DFT results

Mo₃Fe₂AgO₁₂ [P1̄, #2] by r2SCAN+U => m_h* along b 14 m_0
LiTl3Zr3S8 [R-3m] by DFT (r2SCAN) => m_h (∥ ab) 1.1 m_0, m_h* along c 0.18 m_0
C₁₂H₁₀ClF₃O₃ [P1̄, #2] by r2SCAN+rVV10 => hole effective mass at 2 degrees from the crystallographic a direction 11 m_0
RbGeVSe₃ [P2₁/m, #11] by r2SCAN+rVV10 => m_h* along b 0.27 m_0, m_h* along c 0.70 m_0, m_h* normal to the bc plane 44 m_0